Simulation summary

| compound | space group | system | method | remark | A(⁹¹Zr) principal value (smallest in magnitude) [MHz] | ⁹¹Zr hyperfine interaction tensor eigenvalue of second-largest magnitude [MHz] | largest-magnitude principal value of the ⁹¹Zr hyperfine tensor [MHz] |
|---|---|---|---|---|---|---|---|
| monoclinic ZrO2 | P2_1/c, No. 14 | silver atom occupying a zirconium lattice site, charge -2, spin 1/2, about C1 symmetry, nucleus: Zr with 7 O at 1.99 to 2.28 Å, 3.71 Å from the atom with the most spin | HSE | hardly checked against measurements for such a metal; the isotropic part is numerically unsure by about 3 MHz; the isotropic part lacks core polarization | -7.92 | -8.65 | -12.1 |